Computed values

bare Cu(111) versus amorphous SiO2 with 4.1 OH per nm², initial uptake of trichloro(cyclopentadienyl)hafnium after the inhibitor butanethiol (100 Pa; a layer with a one-molecule gap in each cell wherever it stays), precursor at 10 Pa by transition-state theory on r2SCAN+rVV10 (no better than guessing on published processes) (remark: this method missed its lab check on sticking probabilities; first steps on ideal surfaces, not a film's selectivity; one patch of a glass that a learned potential made; the limits are for a further step that takes 1 s or no time; the slab has a lower form; this approach missed its lab check on selectivity; uptake on SiO2 may be too low) => lower bound on log10(r$_{uptake}$ on Cu(111) / r$_{uptake}$ on SiO$_2$) at 150 °C -27.6, lower bound on log10(r$_{uptake}$ on Cu(111) / r$_{uptake}$ on SiO$_2$) at 250 °C -23.9, log10(uptake rate on Cu(111) / uptake rate on SiO$_2$) at 150 °C, upper limit -19.6, log10(uptake rate on Cu(111) / uptake rate on SiO$_2$) at 250 °C, upper limit -15.6